First-principles data

DFT (r2SCAN) predicts that Y2Cu2Zn (Immm) has a 400–700 nm absorption cross section per volume of a sphere in water in the small-particle limit of 31 μm²/μm³ and a 700–1350 nm absorption cross section per volume of a sphere in water in the small-particle limit of 4.2 μm²/μm³.

r2SCAN+U predicts that triclinic Cs2CuPu3O12 (P-1) has a magnetic moment on the copper atom of 0.59 μB.